Ta2HfSe6 (C2/m, No. 12); r²SCAN+D4; volumetric mass density 7.98 g/cc; E_hull (compound itself excluded from the hull) 45 meV atom⁻¹; electronic density of states at the Fermi level N(E_F) 0.51 per eV per atom
ε-Al8Fe5; r2SCAN meta-GGA; volumetric mass density 4.82 g/cc; E_hull (compound itself excluded from the hull) 44 meV atom⁻¹; cohesive energy of the solid 4.22 eV/atom; electronic density of states at the Fermi level N(E_F) 0.39 per eV per atom